Relaxed structures from a DFT study of CHF3 adsorbed on θ-TaN(0001), with a full layer of NH in the places of the next N

They can include metastable forms and reference structures, such as a clean host or a free molecule. Learned potentials proposed many of the starting structures, and made any amorphous part.

A slab (CF3H13N48Ta48), relaxed in r2SCAN+rVV10 with the first 36 atoms held:
113
Lattice="10.1499 0 0 -5.0749 8.79 0 0 0 28" pbc="T T F"
Ta 0 0 5
Ta 5.075 0 5
Ta 2.537 1.465 5
Ta 7.612 1.465 5
Ta 0 2.93 5
Ta 5.075 2.93 5
Ta -2.537 4.395 5
Ta 2.537 4.395 5
Ta 0 5.86 5
Ta 5.075 5.86 5
Ta -2.537 7.325 5
Ta 2.537 7.325 5
N 3.383 0 6.44
N 8.458 0 6.44
N 0.846 1.465 6.44
N 5.921 1.465 6.44
N -1.692 2.93 6.44
N 3.383 2.93 6.44
N 0.846 4.395 6.44
N 5.921 4.395 6.44
N -1.692 5.86 6.44
N 3.383 5.86 6.44
N -4.229 7.325 6.44
N 0.846 7.325 6.44
Ta 0 0 7.88
Ta 5.075 0 7.88
Ta 2.537 1.465 7.88
Ta 7.612 1.465 7.88
Ta 0 2.93 7.88
Ta 5.075 2.93 7.88
Ta -2.537 4.395 7.88
Ta 2.537 4.395 7.88
Ta 0 5.86 7.88
Ta 5.075 5.86 7.88
Ta -2.537 7.325 7.88
Ta 2.537 7.325 7.88
N 3.384 -0.001 9.314
N 8.458 -0.001 9.313
N 0.846 1.464 9.313
N 5.92 1.463 9.314
N 3.383 2.93 9.313
N 8.458 2.929 9.313
N 0.845 4.395 9.313
N 5.92 4.394 9.312
N -1.692 5.859 9.313
N 3.383 5.86 9.312
N -4.229 7.324 9.312
N 0.845 7.326 9.314
Ta 2.538 1.464 10.77
Ta 7.611 1.462 10.77
Ta -0.001 2.929 10.769
Ta 5.073 2.927 10.77
Ta 2.536 4.395 10.769
Ta 7.611 4.392 10.769
Ta -0.002 5.86 10.77
Ta 5.074 5.859 10.769
Ta -2.537 7.324 10.77
Ta 2.536 7.325 10.77
Ta -5.075 8.789 10.769
Ta -0.001 8.789 10.776
N 0.847 1.464 12.174
N 5.92 1.463 12.18
N 3.381 2.932 12.174
N 8.458 2.928 12.174
N 0.844 4.395 12.174
N 5.919 4.394 12.174
N -1.694 5.856 12.174
N 3.383 5.86 12.174
N -4.229 7.323 12.174
N 0.844 7.325 12.18
N -1.691 8.789 12.18
N 3.386 8.789 12.174
Ta 2.541 1.467 13.635
Ta 7.613 1.457 13.635
Ta -0.001 2.928 13.637
Ta 5.069 2.926 13.634
Ta 2.533 4.399 13.637
Ta 7.608 4.387 13.638
Ta -0.007 5.86 13.635
Ta 5.073 5.858 13.637
Ta -2.535 7.319 13.634
Ta 2.537 7.329 13.634
Ta -5.069 8.788 13.637
Ta -0.001 8.788 13.665
N 3.365 0.001 14.88
N 8.466 0 14.868
N 0.848 1.466 14.87
N 5.931 1.482 14.881
N -1.692 2.93 14.87
N 3.381 2.937 14.868
N 0.846 4.397 14.87
N 5.92 4.395 14.87
N -1.695 5.855 14.869
N 3.383 5.863 14.87
N -4.227 7.326 14.87
N 0.855 7.309 14.88
H 8.475 0.002 15.881
H 0.843 1.475 15.882
H 6.003 1.631 15.878
H -1.682 2.941 15.882
H 3.385 2.95 15.881
H 0.85 4.393 15.882
H 5.922 4.408 15.882
H -1.698 5.857 15.881
H 3.393 5.866 15.882
H 0.949 7.181 15.879
H -4.23 7.326 15.882
H -1.868 8.785 15.879
H 5.075 0.001 16.684
C 5.078 0.002 17.777
F 5.314 1.235 18.257
F 0.955 7.972 18.256
F -1.18 8.379 18.261

A slab (CF3H13N48Ta48), relaxed in r2SCAN+rVV10 with the first 36 atoms held:
113
Lattice="10.1499 0 0 -5.0749 8.79 0 0 0 28" pbc="T T F"
Ta 0 0 5
Ta 5.075 0 5
Ta 2.537 1.465 5
Ta 7.612 1.465 5
Ta 0 2.93 5
Ta 5.075 2.93 5
Ta -2.537 4.395 5
Ta 2.537 4.395 5
Ta 0 5.86 5
Ta 5.075 5.86 5
Ta -2.537 7.325 5
Ta 2.537 7.325 5
N 3.383 0 6.44
N 8.458 0 6.44
N 0.846 1.465 6.44
N 5.921 1.465 6.44
N -1.692 2.93 6.44
N 3.383 2.93 6.44
N 0.846 4.395 6.44
N 5.921 4.395 6.44
N -1.692 5.86 6.44
N 3.383 5.86 6.44
N -4.229 7.325 6.44
N 0.846 7.325 6.44
Ta 0 0 7.88
Ta 5.075 0 7.88
Ta 2.537 1.465 7.88
Ta 7.612 1.465 7.88
Ta 0 2.93 7.88
Ta 5.075 2.93 7.88
Ta -2.537 4.395 7.88
Ta 2.537 4.395 7.88
Ta 0 5.86 7.88
Ta 5.075 5.86 7.88
Ta -2.537 7.325 7.88
Ta 2.537 7.325 7.88
N 8.457 0 9.312
N 0.845 1.465 9.312
N 5.92 1.464 9.312
N -1.693 2.931 9.313
N 3.382 2.929 9.312
N 0.846 4.394 9.312
N 5.921 4.395 9.313
N -1.692 5.86 9.314
N 3.384 5.859 9.313
N -4.229 7.324 9.314
N 0.846 7.325 9.312
N -1.693 8.788 9.313
Ta 2.536 1.462 10.769
Ta 7.611 1.465 10.769
Ta -0.002 2.93 10.769
Ta 5.074 2.928 10.768
Ta 2.538 4.394 10.769
Ta 7.611 4.395 10.773
Ta 0 5.859 10.768
Ta 5.076 5.859 10.773
Ta -2.539 7.322 10.773
Ta 2.538 7.324 10.769
Ta -0.002 8.787 10.769
Ta 5.074 8.789 10.768
N 8.455 0.002 12.173
N 0.844 1.467 12.172
N 5.919 1.461 12.173
N 3.38 2.926 12.173
N 8.455 2.933 12.177
N 0.849 4.394 12.173
N 5.919 4.392 12.179
N -1.69 5.859 12.178
N 3.387 5.859 12.177
N 0.849 7.325 12.172
N 5.919 7.326 12.178
N -1.694 8.786 12.177
Ta 10.144 0.005 13.626
Ta 2.533 1.458 13.638
Ta 7.608 1.468 13.638
Ta -0.004 2.934 13.638
Ta 5.07 2.921 13.626
Ta 2.542 4.392 13.638
Ta 0.007 5.858 13.626
Ta -2.541 7.319 13.65
Ta 2.542 7.323 13.638
Ta -0.004 8.782 13.638
Ta 7.609 4.398 13.65
Ta 5.08 5.858 13.65
N 3.385 0.002 14.877
N 8.459 0.004 14.868
N 0.843 1.468 14.868
N 5.918 1.464 14.868
N -1.69 2.929 14.877
N 3.383 2.927 14.868
N 0.849 4.398 14.868
N 5.911 4.378 14.876
N -1.672 5.861 14.877
N 3.382 5.861 14.877
N -4.238 7.343 14.877
N 0.849 7.324 14.868
H 3.398 0.025 15.889
H 8.461 0.013 15.88
H 0.844 1.477 15.88
H 5.919 1.467 15.88
H -1.678 2.917 15.889
H 3.385 2.929 15.88
H 5.829 4.232 15.873
H 0.856 4.404 15.88
H -1.495 5.869 15.871
H 3.365 5.866 15.889
H 0.857 7.33 15.88
H -4.323 7.498 15.871
H -3.38 5.866 16.624
C -3.38 5.865 17.716
F 6.184 4.755 18.197
F -2.127 5.913 18.199
F 6.1 6.926 18.198

A slab (CF3H13N48Ta48), relaxed in rev-vdW-DF2 with the first 36 atoms held:
113
Lattice="10.1844 0 0 -5.0922 8.8199 0 0 0 28.0952" pbc="T T F"
Ta 0 0 5.017
Ta 5.092 0 5.017
Ta 2.546 1.47 5.017
Ta 7.638 1.47 5.017
Ta 0 2.94 5.017
Ta 5.092 2.94 5.017
Ta -2.546 4.41 5.017
Ta 2.546 4.41 5.017
Ta 0 5.88 5.017
Ta 5.092 5.88 5.017
Ta -2.546 7.35 5.017
Ta 2.546 7.35 5.017
N 3.394 0 6.462
N 8.487 0 6.462
N 0.849 1.47 6.462
N 5.941 1.47 6.462
N -1.698 2.94 6.462
N 3.395 2.94 6.462
N 0.849 4.41 6.462
N 5.941 4.41 6.462
N -1.698 5.88 6.462
N 3.394 5.88 6.462
N -4.243 7.35 6.462
N 0.849 7.35 6.462
Ta 0 0 7.907
Ta 5.092 0 7.907
Ta 2.546 1.47 7.907
Ta 7.638 1.47 7.907
Ta 0 2.94 7.907
Ta 5.092 2.94 7.907
Ta -2.546 4.41 7.907
Ta 2.546 4.41 7.907
Ta 0 5.88 7.907
Ta 5.092 5.88 7.907
Ta -2.546 7.35 7.907
Ta 2.546 7.35 7.907
N 3.394 0 9.344
N 8.487 -0.001 9.344
N 0.848 1.471 9.345
N 5.94 1.47 9.344
N -1.697 2.94 9.345
N 3.395 2.94 9.344
N 0.848 4.41 9.345
N 5.942 4.41 9.345
N -1.697 5.879 9.345
N 3.395 5.88 9.344
N 0.848 7.349 9.345
N -4.244 7.35 9.344
Ta 10.183 0 10.806
Ta 2.545 1.47 10.806
Ta 7.637 1.469 10.805
Ta -0.001 2.94 10.809
Ta 5.093 2.939 10.806
Ta -2.545 4.409 10.809
Ta 2.546 4.409 10.805
Ta -0.001 5.878 10.809
Ta 5.093 5.879 10.806
Ta -2.547 7.349 10.805
Ta 2.545 7.348 10.806
Ta -0.001 8.818 10.806
N 3.394 0.003 12.213
N 0.847 1.473 12.218
N 5.939 1.468 12.213
N 3.398 2.939 12.213
N 8.486 2.938 12.22
N 0.851 4.41 12.219
N 5.945 4.41 12.218
N -1.698 5.882 12.219
N 3.398 5.881 12.213
N 0.847 7.347 12.218
N -4.246 7.352 12.213
N 3.394 8.817 12.213
Ta 10.181 0.003 13.682
Ta 2.543 1.473 13.682
Ta 7.634 1.463 13.671
Ta -0.002 2.943 13.694
Ta 5.096 2.938 13.682
Ta -2.543 4.409 13.694
Ta 2.553 4.409 13.671
Ta -0.003 5.876 13.694
Ta 5.096 5.879 13.682
Ta 2.543 7.345 13.682
Ta -2.55 7.355 13.671
Ta -0.003 8.815 13.682
N 3.393 0.003 14.919
N 8.485 0 14.919
N 0.85 1.47 14.927
N 5.941 1.468 14.919
N 3.398 2.943 14.919
N 8.479 2.925 14.927
N 0.867 4.411 14.927
N 5.94 4.411 14.927
N -1.705 5.896 14.927
N 3.398 5.88 14.919
N -4.242 7.354 14.919
N 0.85 7.353 14.927
H 3.393 0.01 15.94
H 8.486 0.002 15.94
H 0.862 1.458 15.949
H 5.943 1.47 15.94
H 8.402 2.792 15.935
H 3.404 2.949 15.94
H 1.029 4.417 15.934
H 5.923 4.416 15.949
H 3.404 5.884 15.94
H -1.782 6.04 15.934
H -4.241 7.362 15.94
H 0.863 7.374 15.949
H -0.845 4.417 16.783
C -0.844 4.417 17.884
F -1.477 3.32 18.365
F 0.421 4.415 18.365
F -1.476 5.512 18.367

A slab (CF3H13N48Ta48), relaxed in vdW-DF2 with the first 36 atoms held:
113
Lattice="10.427 0 0 -5.2135 9.03 0 0 0 28.7644" pbc="T T F"
Ta 0 0 5.137
Ta 5.214 0 5.137
Ta 2.606 1.505 5.137
Ta 7.82 1.505 5.137
Ta 0 3.01 5.137
Ta 5.214 3.01 5.137
Ta -2.606 4.515 5.137
Ta 2.606 4.515 5.137
Ta 0 6.02 5.137
Ta 5.213 6.02 5.137
Ta -2.606 7.525 5.137
Ta 2.606 7.525 5.137
N 3.475 0 6.616
N 8.689 0 6.616
N 0.869 1.505 6.616
N 6.083 1.505 6.616
N -1.738 3.01 6.616
N 3.475 3.01 6.616
N 0.869 4.515 6.616
N 6.083 4.515 6.616
N -1.738 6.02 6.616
N 3.475 6.02 6.616
N -4.345 7.525 6.616
N 0.869 7.525 6.616
Ta 0 0 8.095
Ta 5.214 0 8.095
Ta 2.606 1.505 8.095
Ta 7.82 1.505 8.095
Ta 0 3.01 8.095
Ta 5.214 3.01 8.095
Ta -2.606 4.515 8.095
Ta 2.606 4.515 8.095
Ta 0 6.02 8.095
Ta 5.213 6.02 8.095
Ta -2.606 7.525 8.095
Ta 2.606 7.525 8.095
N 3.475 0 9.566
N 0.868 1.505 9.566
N 6.082 1.504 9.566
N -1.738 3.01 9.567
N 3.476 3.009 9.566
N 0.868 4.514 9.567
N 6.083 4.514 9.566
N -1.738 6.019 9.567
N 3.476 6.02 9.566
N -4.345 7.525 9.566
N 0.868 7.524 9.566
N 3.475 9.029 9.566
Ta 10.426 0 11.064
Ta 2.606 1.505 11.064
Ta 7.819 1.504 11.063
Ta -0.001 3.01 11.068
Ta 5.214 3.009 11.064
Ta -2.606 4.514 11.068
Ta 2.606 4.514 11.063
Ta -0.001 6.018 11.068
Ta 5.214 6.019 11.064
Ta -2.607 7.524 11.063
Ta 2.605 7.523 11.064
Ta -0.001 9.028 11.064
N 3.474 0.002 12.504
N 0.867 1.507 12.508
N 6.08 1.502 12.504
N 3.478 3.009 12.504
N 8.688 3.008 12.51
N 0.871 4.514 12.509
N 6.085 4.514 12.508
N -1.739 6.021 12.509
N 3.478 6.02 12.504
N 0.867 7.522 12.509
N 6.08 7.526 12.504
N 3.474 9.027 12.504
Ta 10.424 0.002 14.01
Ta 2.604 1.508 14.01
Ta 7.816 1.498 14
Ta -0.003 3.013 14.021
Ta 5.217 3.008 14.01
Ta -2.603 4.514 14.021
Ta 2.612 4.514 14
Ta -0.003 6.014 14.021
Ta 5.217 6.019 14.01
Ta -2.611 7.529 14
Ta 2.604 7.519 14.01
Ta -0.003 9.025 14.01
N 3.474 0.002 15.256
N 0.87 1.505 15.265
N 6.082 1.503 15.256
N 3.478 3.012 15.256
N 8.681 2.995 15.266
N 0.887 4.516 15.266
N 6.081 4.516 15.265
N -1.746 6.036 15.266
N 3.479 6.019 15.256
N -4.344 7.529 15.256
N 0.87 7.527 15.265
N 3.474 9.029 15.256
H 3.473 0.006 16.273
H 8.688 0.002 16.273
H 0.881 1.492 16.282
H 6.085 1.504 16.273
H 8.617 2.884 16.273
H 3.482 3.017 16.273
H 1.023 4.519 16.272
H 6.065 4.518 16.282
H 3.482 6.021 16.273
H -1.812 6.155 16.272
H -4.342 7.534 16.273
H 0.881 7.545 16.282
H -0.864 4.526 17.233
C -0.86 4.53 18.32
F -1.499 3.423 18.813
F 0.423 4.531 18.801
F -1.498 5.642 18.804
